formula & symmetry & case & theory & remark & result \\
\hline
CdSn0.633Si0.367P2 & I-42d & random alloy & r2SCAN+rVV10 & - & E$_{form}$ -0.2 eV atom⁻¹ \\
hexagonal La$_3$FeGaS$_7$ & P6$_3$ & - & DFT (r2SCAN) & - & energy above the hull (EAH) 0.0 meV atom⁻¹; E$_{coh}$ per atom 5.20 eV atom⁻¹; density ρ 4.64 g/cm3 \\
orthorhombic Sr$_2$WO$_5$ & Pnma & (1 0 0)-oriented surface, top layer half a plane of O, then Sr & DFT (r2SCAN) & - & direction-averaged surface stress (tensile positive) -0.1 N/m \\
YAg(CO3)2 & C2/c & (11-1) surface, ending in O over CO, O, Ag, O and YCO2, from the bulk band edges & DFT (r2SCAN) & - & ionization energy 8.3 eV \\
rhombohedral ZnAlAsSe & R3m & Li at the Zn position & r2SCAN with HSE06 band edges & further charges may be stable & emission FWHM at 300 K for electron capture in charge state 0 0.40 eV \\
orthorhombic BiO(IO$_3$) & Pca2$_1$ & O self-interstitial & hybrid DFT (HSE06) & - & (2+/+) charge transition level above the VBM 0.61 eV; (2+/+) charge transition level below the CBM 2.93 eV; (+/0) charge transition level above the VBM 1.09 eV; (+/0) charge transition level below the CBM 2.46 eV; (0/2-) charge transition level above the VBM 1.80 eV; (0/2-) charge transition level below the CBM 1.74 eV \\
orthorhombic GaTeCl & Pnnm & N at the Te position, optimal growth conditions for forming the defect & r2SCAN+rVV10 with HSE06 band edges & further charges may be stable & E$_{form}$ at the VBM (q = 0) 2.48 eV; E$_{form}$ at the VBM (q = -1) 3.31 eV \\
orthorhombic YbPdGa & Pnma & (1 0 1)-oriented surface, top layer YbPd, then Yb & DFT (r2SCAN) & - & direction-averaged surface stress (tensile positive) 0.6 N/m \\
cubic BAs & - & vacancy–Si complex (V$_{B}$–Si$_{As}$) & hybrid DFT (HSE06) & at or just beyond a band edge in HSE06 & (+/0) charge transition level above the VBM -0.03 eV; (+/0) charge transition level below the CBM 1.86 eV \\
monoclinic Y$_2$Co$_3$Si$_5$ & C2/c & (0 1 0)-oriented surface, top layer Si, then Si and Y$_2$Co$_2$ & DFT (r2SCAN) & - & outward displacement of the outermost Si atoms relative to the slab centre -0.54 angstrom \\
kesterite Cu$_2$BeSnSe$_4$ & - & Mg at the Cu position, 2a site (0, 0, 0), most favorable growth conditions for the defect & r2SCAN with HSE06 band edges & - & defect formation energy E^f for a mid-gap Fermi level 0.52 eV \\
tetragonal CaPtAs & I4$_1$md & (1 0 1)-oriented surface, top layer half a plane of Ca, then Ca and As and, on the other side, top layer half a plane of Ca, then Ca, Ca and Pt & DFT (r2SCAN) & - & γ$_{avg}$ 1.07 J/m^2; mean tensile surface stress averaged over in-plane directions 0.5 N/m \\